Simulation summary

DFT (r2SCAN) gives a neutral phosphorus-on-aluminum antisite defect (next to 1 As and 3 P) in ordered Ga0.6Al0.4P0.2As0.8 (Cm, #8) (30-atom cell) an average nearest-neighbor outward relaxation at the defect site of 0.052 Å and a largest host-atom relaxation distance of 0.098 Å.

HSE03 predicts that a (11-20) film of SrAl2Si2 (about 8 Å thick (on the ordered crystal's own axes), with Y for the outermost Sr) (remark: doubtful: this k-mesh is coarse for a metal) has a WF of 3.74 eV.

DFT-PBEsol predicts that a (010)-oriented surface of ordered LiGa0.5Al0.5O2 (C2/m, #12) (4.3 Å film) has a calculated min. direct gap of 2.057 eV.

PBE+D3(BJ) predicts that Mo4S5Te3 (Pm) has a calculated density of 6.489 g/cc, an average nearest-neighbor distance ⟨d_NN⟩ of 2.481 Å, a unit-cell parameter a of 5.653 Å, a b-axis lattice constant of 3.273 Å, a c-axis length of 12.82 Å and a conventional unit cell angle β of 90.13 deg.